ferroelectric orthorhombic hafnium oxide, W_{Hf} defect, sublattice concentration 1/8 by GW (G0W0 from r²SCAN) (remark: doubtful) → calculated widest gap in the density of states around EF 2.814 eV [expt.: undoped HfO2 (monoclinic, P21/c): band gap = 5.7 eV]
BaGa4Pd3 (space group P4/mmm), Au_{Pd} defect (8-fold site), with 16.7% gold by r2SCAN meta-GGA → mean density of states in a window of roughly ±0.4 eV centred on EF 0.404 states/eV per atom
Au4Cd4InSn3 (space group P-43m) by MS-PBEl → mean density of states in a window of roughly ±0.4 eV centred on EF 0.337 states/eV per atom
Cs2SrZn2S4 (space group C2/m), (010) surface, 4.1 Å film by DFT (PBEsol) → IP 3.87 eV
Zn2SiO4 (space group R-3), Sb substituting for Zn (site 2 of 2), 1 in 12 by SevenNet-0 (machine-learned potential) → substitution energy 2.58 eV
GaGeRu4Zn2 (space group P4/mmm), Al_{Ge} defect, sublattice concentration 1/4 by HSE06 hybrid DFT (remark: doubtful: it includes the strain energy of another functional's geometry) → substitution energy -0.27 eV
SrZnGa (space group Imm2), neutral Ar interstitial, 24-atom cell by r²SCAN+SOC → mean density of states in a window of roughly ±0.4 eV centred on EF 0.351 states/eV per atom
AuGa3Ge2La3 (space group P-62m), (10-10) surface plane, 12.6 Å thin film by PET-MAD-S 1.6 (machine-learned potential) → γ_surf 0.82 J m-2
Mo3S5Te, neutral S vacancy (site 4 of 5) in a sheet, 27-atom cell by DFT (PBEsol) (remark: doubtful) → IP 5.31 eV
Ba4AsP (space group P4/mmm), (101) surface, 8.8 Å film by MACE-MPA-0 (machine-learned potential) → γ_surf 0.20 J m-2
Fe5PtV2 (space group C222) by DFT (PBEsol) (remark: doubtful: the cell and its end members may not have kept one structure) → enthalpy of mixing ΔH_mix from the I4/mmm end members VPt3 and VFe3 -17.59 meV per atom
Mg2SrZn2 (space group I4/mmm), (100) surface plane, 11.0 Å thin film by optB88-vdW → mean density of states in a window of roughly ±0.2 eV centred on EF 0.587 states/eV per atom